{"compound": "AgPd4Sn", "space_group": "F-43m", "method": "LDA", "density of states N(E) averaged over approximately EF ± 0.2 eV [states/eV per atom]": 0.587}
{"compound": "Ru2Ag2Co", "space_group": "R3m", "system": "magnetic moments in a 120° spiral", "method": "WC", "theoretical electronic band gap [eV]": 0.00}
{"compound": "MgNa2SnS4", "space_group": "I-4", "method": "HSE06", "remark": "doubtful: it relaxed to a cell whose proportions differ from the given one's by over 8%", "theoretical direct gap Eg,dir [eV]": 3.566, "directional harmonic mean hole mass ⟨1/mh*⟩⁻¹ [mₑ]": 0.814, "GH [GPa]": 10.37, "isotropic Young's modulus in the Voigt–Reuss–Hill (VRH) scheme [GPa]": 27.95, "elastic stiffness constant C11 [GPa]": 56.61, "elastic stiffness constant C12 [GPa]": 25.85}
{"compound": "LaCo2B2", "space_group": "I4/mmm", "system": "+3% uniaxial strain along [001]", "method": "PBEsol", "density of states N(E) averaged over approximately EF ± 0.2 eV [states/eV per atom]": 0.464, "elastic strain energy [meV atom⁻¹]": 5.592, "uniaxial stress (+ tensile, − compressive) [GPa]": 4.562}
{"compound": "AgLi2IrH6", "space_group": "P-3m1", "system": "+0.5% biaxial strain in the (0001) plane", "method": "r2SCAN", "volume per atom [Å³ per atom]": 10.8}
{"compound": "Ni8Zn", "space_group": "I4/mmm", "system": "uniaxial strain ε = +1% along [110]", "method": "SOGGA", "density of states N(E) averaged over approximately EF ± 0.2 eV [states/eV per atom]": 1.575, "spin polarization near the Fermi level [%]": -69.73, "largest local spin magnetic moment μ_spin [Bohr magnetons]": 0.497}
{"compound": "LiAlW2O8", "space_group": "P-3m1", "method": "LDA", "remark": "doubtful: it includes the strain energy of another functional's geometry", "ΔEf [eV/atom]": -2.61}
{"compound": "InMnGaCl6", "space_group": "P312", "system": "no spin", "method": "r2SCAN", "remark": "doubtful: it includes the strain energy of another functional's geometry", "E − EFM (FM-initialized reference) [meV per Mn atom]": 3237}